DFT results

compound; case; method; remark; result
a free-standing (112) film of 8 cation layers cut from tetragonal (P42/nmc) ZrO2; indexed on a 3.6 × 3.6 × 5.2 Å cell, with 2 H2O taken up on each face per 37 Å² cell; PBEsol on r2SCAN+rVV10 geometries; "not checked against measurements; it may have no barrier to the lower form; only metastable"; formation energy relative to monoclinic P21/c bulk and gas-phase H2O at 0 K 113.2 meV per cation
slab model of the monoclinic Hf0.5Zr0.5O2 (001) surface (P21/c, free-standing, 6 cation layers); alternating Hf/Zr layers, coverage of 3 H2O per 27 Å² surface cell on each side; r2SCAN+rVV10; not checked against measurements; "formation energy relative to monoclinic P21/c bulk and gas-phase H2O at 0 K -141.4 meV per cation; ΔE_bulk of the parent phase relative to the m-phase (P21/c) 0.4 meV per cation"
slab model of the monoclinic HfO2 (101) surface (P21/c, free-standing, 8 cation layers); H2O adsorbed on both faces, 2 per 41 Å² on each; PBEsol on r2SCAN+rVV10 geometries; not checked against measurements; formation energy relative to monoclinic P21/c bulk and gas-phase H2O at 0 K 96.6 meV per cation